Calculated properties

| formula | system | functional | remark | pre-recoil F–Zn bond distance between the kicked species and the surface [Å] | pre-recoil F–In bond distance between the kicked species and the surface [Å] | net Bader charge of the kicked fluorine atom prior to recoil [e] | mean Bader charge on the bonded In neighbors before the kick [e] | mean Bader charge on the bonded Zn neighbors before the kick [e] |
|---|---|---|---|---|---|---|---|---|
| initially bare amorphous InGaZnO4, then modified (added HF: 6.0 per nm²) | recoil ejection of F from the surface, kick along the outward normal to the F atom, which has 1 F-Zn and 1 F-In bonds to the surface and lies 0.38 Å below the highest atom, 1.16 nm² cell at 0 K | r2SCAN meta-GGA | a learned potential made the glass | 2.14 | 2.12 | -0.78 | 2.06 | 1.41 |